First-principles data

Q: What does rigid-ion Morse (force field) give for Ba5SrTi4O14 (Amm2) (at 3 GPa)?
A: The cell volume per atom is 14 Å^3/atom.

Task: estimate the OFR2 result for Mo3Rh4Co (Cmm2).
Answer: cell volume per atom 14 Å^3/atom

Q: What does DFT (r2SCAN) give for scandium oxyorthosilicate (Sc2SiO5) (Pnma)?
A: The cell volume per atom is 13 Å^3/atom.

Q: What does PET-OMat-S (machine-learned potential) give for Zr2CoNi3Ge3 (Amm2) (-1% biaxial strain in the (001) plane)?
A: The cell volume per atom is 14 Å^3/atom.